First-principles data

beta-Ga$_2$O$_3$, carbon-lithium pair ($\mathrm{C_{O}}$–$\mathrm{Li_{Ga}}$), charge +1, spin 1/2, on the Ga site with 6 O at a mean 2.00 Å and the O site with 4 Ga at a mean 2.01 Å, about Cs symmetry, nucleus: Li with 3 O at 1.78 to 1.92 Å and 1 C at 2.11 Å, part of the defect, 2.11 Å from the atom with the most spin / DD-PBE0 on HSE06 geometries (remark: this charge is never the stable one) / ⁷Li Fermi contact coupling A$_{iso}$ 21.2 MHz / dipolar HFCC A$_{dip}$ of ⁷Li (A∥ = A$_{iso}$ + 2A_dip) 4.23 MHz / nuclear quadrupole coupling constant of lithium-7 -0.27 MHz / local spin population from Voronoi analysis 0.053 electrons
MgO in No. 225, boron-lithium pair ($\mathrm{B_{Mg}}$–$\mathrm{Li_{Mg}}$), charge -1, spin 1/2, about Cs symmetry, nucleus: Li with 6 O at 2.06 to 2.18 Å and 1 B at 2.50 Å, part of the defect, 2.5 Å from the atom with the most spin / HSE / ⁷Li Fermi contact coupling A$_{iso}$ 3.10 MHz / dipolar HFCC A$_{dip}$ of ⁷Li (A∥ = A$_{iso}$ + 2A_dip) 0.87 MHz / nuclear quadrupole coupling constant of lithium-7 0.02 MHz / local spin population from Voronoi analysis 0.004 electrons